First-principles data

IrGe₂ (P6/mmm, No. 191) by DFT (r2SCAN) -> atomic volume 16.0 Å³/atom
ordered CdS₀.₂₅Se₀.₇₅ (R3m, No. 160), biaxially strained by -1% in the (0001) plane by hybrid DFT (HSE06) -> strain along the (0001) plane normal 0.838 %
MgGeBi₂ (I4̄2d, No. 122) by PET-OMat-S (machine-learned potential) -> atomic volume 35.9 Å³/atom
MoLaGeN (P4/nmm, No. 129) by TM -> electronic DOS in a window of about ±0.2 eV centered on the Fermi energy 0.401 states/eV per atom
AlBAs₂ (P4̄m2, No. 115), biaxially strained by -1.5% in the (001) plane by optB88-vdW -> ΔE vs. the undeformed cell 4.489 meV per atom, average of the two in-plane principal stresses (tension taken as positive) -2.636 GPa
NaBiSeTe (R3m) by mBEEF (remark: doubtful) -> hole effective mass mh* harmonically averaged over directions 0.647 mₑ
Pt4Pd4MgCd (C2/m) by DFT (r2SCAN) -> ΔHf -0.30 eV per atom
MnTiTe₄ (P3̄m1, No. 164), [112̄0], [0001] shear strain component = +2.25% by hybrid DFT (HSE06) -> calculated energy band gap 0.00 eV
SnTi₂ (I4/mmm, No. 139) by HISS -> electronic DOS in a window of about ±0.2 eV centered on the Fermi energy 0.808 states/eV per atom, mean Fermi velocity ⟨vF⟩ 2.241 10⁵ m/s
Sn₂Te (P6₃/mmc, No. 194), using the Pt₂Te cell parameters by optB86b-vdW -> electronic DOS in a window of about ±0.2 eV centered on the Fermi energy 0.493 states/eV per atom
NiCu₃Mo₂Ti₆ (I4mm, No. 107) by MS-B86bl (remark: doubtful: it includes the strain energy of another functional's geometry) -> ΔH_mix relative to Ti₃MoCu₂ (P4/mmm) and Ti₃MoNi₂ (P4/mmm) 2.965 meV per atom
ZnMgSiO₄ (Imma, No. 74) by PET-OMat-S+D3(BJ) (machine-learned potential) -> GH 95.75 GPa, VRH Young's modulus 242.0 GPa, polycrystalline Poisson's ratio ν (Hill average) 0.264, polycrystalline longitudinal elastic wave velocity vl 8.212 km/s, transverse wave speed cT in a polycrystalline solid 4.650 km/s, Debye characteristic temperature from elastic data 720.9 K